MACE-MPA-0 (machine-learned potential) run on SnSiO4 (space group Cc) finished: formation energy from the elements = -2.21 eV/atom
PBE+D3(BJ) run on HfPtSe4 (space group P2/m), +1.2% biaxial strain in the (100) plane finished: lattice parameter along the a axis = 5.829 angstrom, cell length b = 3.786 angstrom, lattice constant c = 6.173 angstrom, calculated density = 8.412 g/cm³, average distance from each atom to its closest neighbor = 2.579 angstrom, minimum first-shell distance around Se = 2.551 angstrom
DFT-LDA run on Ni3Sn2Bi2 (space group Cm), at 9 GPa finished: average volume per atom = 17.4 Å³/atom
optB88-vdW run on InGaSe2Te (space group Cm) finished: theoretical VBM–CBM gap = 0.00 eV